| Compound | Space group | Case | Theory | Remark | Result |
|---|---|---|---|---|---|
| cubic RuTi | Pm-3m | silver dopant on a ruthenium site, rich limits from the elemental reference phases or the onset of spontaneous vacancy formation, neglecting secondary compound phases | PBEsol on r2SCAN geometries | not checked against measurements | heat of solution of bulk silver at the Ru-rich limit 2.34 eV; heat of solution of bulk silver at the Ti-rich limit 0.83 eV |
| AuAl2 | Fm-3m | Br trapped at a vacancy of Au, Br next to 8 Al, including the vacancy's formation, Br taken from HBr with release of H2, removed Au referred to the pure element | r²SCAN | not checked against measurements | solution energy without ZPE correction 3.33 eV; solution energy E_sol including zero-point energy 3.31 eV |
| tetragonal Ti2CN | I41/amd | indium dopant on a titanium site, chemically ordered alloy | RPBE on r2SCAN geometries | not checked against measurements | defect formation energy of dissolved In, chemical potentials fixed by bulk In and bulk Ti 6.10 eV |
| single interstitial Ag atom in a-In2O3 | - | net charge +1, Fermi energy at midgap, cell average over ground-state sites | r2SCAN+rVV10 on r2SCAN geometries | not checked against measurements; a learned potential made the glass | formation energy in the Ag-rich limit (bulk Ag reference) 0.17 eV; dissolution energy with respect to a free Ag atom -3.01 eV |